Simulation summary

| Formula | Symmetry | measured | Functional | ΔH_f [eV per atom] |
|---|---|---|---|---|
| ZrCoIrZn | F-43m | - | r²SCAN | -0.49 |
| MnNi2ZnN | P4/mmm | - | r²SCAN | -0.26 |
| PrAuSn | P6_3/mmc | - | r²SCAN | -0.88 |
| Cs2K2CdSb2 | R-3m | - | r²SCAN+rVV10 | -0.54 |
| LaCu4Al | P-6m2 | - | r²SCAN | -0.21 |
| high-temperature lithium borohydride | - | LiBH4 (Pnma): formation enthalpy -190.8 kJ/mol (298 K) | r²SCAN | -0.34 |
| LaGd2Mg3Ir2Pt | Amm2 | - | r²SCAN | -0.77 |
| osmium heptafluoride | P-1 | - | r²SCAN+rVV10 | -1.74 |
| NaCuZr2F11 | P-1 | - | r²SCAN+U | -3.50 |
| MgSn2 | R-3m | - | r²SCAN | -0.04 |
| Ti3Pd5 | Cmmm | - | r²SCAN | -0.58 |
| CuScTe2 | P3m1 | - | r²SCAN+rVV10 | -0.89 |